DFT results

According to r²SCAN, Mn₃Ir [P6₃/mmc] has a magnetization M of 1.0 μB per atom.
According to r²SCAN, Ba₂SiSe₄ [P2₁/m] has a magnetization M of 0.0 μB per atom.
At the r²SCAN level, PrRu₃B₂ [P6/mmm] (remark: 4f moments left out) shows a magnetization M of 0.0 μB per atom.
At the r²SCAN level, Co3Ga [P63/mmc] shows a magnetization M of 1.2 μB per atom.
According to r²SCAN, LaPdSiH [P-6m2] has a magnetization M of 0.0 μB per atom.
At the r²SCAN level, YAlTe₃ [Ama2] shows a magnetization M of 0.0 μB per atom.
At the r2SCAN+rVV10 level, BiRhS [P2₁3] shows a magnetization M of 0.0 μB per atom.
According to GGA-PBEsol, zincblende HgSe [F-43m] has a magnetization M of 0.0 μB per atom.
According to r²SCAN, Pr₂CuSi₂ [C2/m] (remark: 4f moments left out) has a magnetization M of 0.0 μB per atom.
According to r2SCAN+U, NiHfF₆ [R-3] has a magnetization M of 0.0 μB per atom.
At the r2SCAN+rVV10 level, BaB₆ [Pm-3m] shows a magnetization M of 0.0 μB per atom.
At the GGA-PBEsol level, Sc₅Ru₃ [P6₃/mcm] shows a magnetization M of 0.0 μB per atom.
According to r2SCAN+U, MgV2O6 [C2/c] has a magnetization M of 0.0 μB per atom.
According to HSE06, Cu2ZnSiTe2Se2 [P1] has a magnetization M of 0.0 μB per atom.
According to r²SCAN, MgAgIn₁₄ [P4/mmm] has a magnetization M of 0.0 μB per atom.
According to r²SCAN, Al6Ge5 [R-3c] has a magnetization M of 0.0 μB per atom.
According to r²SCAN, NaLa₅Te₈ [I-4] has a magnetization M of 0.0 μB per atom.
According to r2SCAN+U, YCrO₄ [I4₁/a] (remark: the magnetic order is undecided) has a magnetization M of 0.0 μB per atom.
According to r2SCAN+U, Sr₃LaMnCrO₈ [Amm2] has a magnetization M of 0.0 μB per atom.
At the r2SCAN+U level, CaLaFeSnO₆ [Pc] shows a magnetization M of 0.0 μB per atom.
According to r²SCAN, Mn₃Co₄Ge [Im-3m] has a magnetization M of 1.6 μB per atom.
According to r²SCAN, Pr3Pd4Ge4 [Immm] (remark: 4f moments left out) has a magnetization M of 0.0 μB per atom.
At the GGA-PBEsol level, LiBa₂Sn₆ [P-3m1] shows a magnetization M of 0.0 μB per atom.
According to r²SCAN, Tb₂Rh₂Ge [C2/c] (remark: 4f moments left out) has a magnetization M of 0.0 μB per atom.